Calculated properties

compound  symmetry  functional  remark  result
Se2F  P1, No. 1  r²SCAN+rVV10 and r²SCAN  signs depend on the cell's orientation  piezoelectric matrix element e21 (stress-charge form) -0.13 C/m²; piezoelectric matrix element e22 (stress-charge form) -0.01 C/m²; piezoelectric matrix element e23 (stress-charge form) -0.25 C/m²; piezoelectric matrix element e24 (stress-charge form) 0.02 C/m²; piezoelectric matrix element e25 (stress-charge form) -0.05 C/m²; piezoelectric matrix element e26 (stress-charge form) 0.00 C/m²
austinite (CaZn(AsO4)(OH))  -  DFT (r2SCAN)  signs depend on the cell's orientation  piezoelectric matrix element e14 (stress-charge form) -0.13 C/m²; piezoelectric matrix element e25 (stress-charge form) -0.02 C/m²; piezoelectric matrix element e36 (stress-charge form) -0.10 C/m²
Tl2MnSnTe4  I-42m, No. 121  r²SCAN+rVV10 and PBEsol+U  signs depend on the cell's orientation  piezoelectric matrix element e14 (stress-charge form) 0.07 C/m²; piezoelectric matrix element e36 (stress-charge form) 0.04 C/m²
Pb5Zr4TiO15  Cm  DFT (r2SCAN)  signs depend on the cell's orientation  piezoelectric matrix element e31 (stress-charge form) 2.06 C/m²; piezoelectric matrix element e32 (stress-charge form) -0.25 C/m²; piezoelectric matrix element e33 (stress-charge form) -4.16 C/m²; piezoelectric matrix element e35 (stress-charge form) 1.02 C/m²
BaAg2ZrS4  I222, No. 23  r²SCAN+rVV10 and r²SCAN  signs depend on the cell's orientation  piezoelectric matrix element e14 (stress-charge form) -0.14 C/m²; piezoelectric matrix element e25 (stress-charge form) -0.21 C/m²; piezoelectric matrix element e36 (stress-charge form) -0.15 C/m²
CaAl2SiO6  C2, No. 5  DFT (r2SCAN)  signs depend on the cell's orientation  piezoelectric matrix element e34 (stress-charge form) -0.06 C/m²; piezoelectric matrix element e36 (stress-charge form) 0.00 C/m²
ordered ZnSnAs1.5P0.5  C2, No. 5  r²SCAN+rVV10 and r²SCAN  signs depend on the cell's orientation  piezoelectric matrix element e34 (stress-charge form) -0.02 C/m²; piezoelectric matrix element e36 (stress-charge form) -0.03 C/m²
NaNbS6  Cc  DFT (r2SCAN)  signs depend on the cell's orientation  piezoelectric matrix element e11 (stress-charge form) -0.25 C/m²; piezoelectric matrix element e12 (stress-charge form) 0.05 C/m²; piezoelectric matrix element e13 (stress-charge form) 0.10 C/m²; piezoelectric matrix element e15 (stress-charge form) 0.14 C/m²; piezoelectric matrix element e24 (stress-charge form) -0.05 C/m²; piezoelectric matrix element e26 (stress-charge form) 0.01 C/m²
ordered Mg0.5Cd0.5GeAs2  I-4, No. 82  r²SCAN+rVV10 and r²SCAN  signs depend on the cell's orientation  piezoelectric matrix element e14 (stress-charge form) 0.08 C/m²; piezoelectric matrix element e15 (stress-charge form) 0.03 C/m²; piezoelectric matrix element e31 (stress-charge form) 0.05 C/m²; piezoelectric matrix element e36 (stress-charge form) -0.01 C/m²
BaGe6N8  Imm2, No. 44  DFT (r2SCAN)  signs depend on the cell's orientation  piezoelectric matrix element e15 (stress-charge form) -0.29 C/m²; piezoelectric matrix element e24 (stress-charge form) 0.29 C/m²; piezoelectric matrix element e31 (stress-charge form) -0.68 C/m²; piezoelectric matrix element e32 (stress-charge form) 0.12 C/m²; piezoelectric matrix element e33 (stress-charge form) -0.72 C/m²
ordered Cd0.5Zn0.5Te  P-4m2, No. 115  r²SCAN+rVV10 and r²SCAN  signs depend on the cell's orientation  piezoelectric matrix element e15 (stress-charge form) -0.04 C/m²; piezoelectric matrix element e31 (stress-charge form) -0.02 C/m²
Mn4P6ON12  I-43m, No. 217  r²SCAN and HSE06  signs depend on the cell's orientation  piezoelectric matrix element e14 (stress-charge form) 0.16 C/m²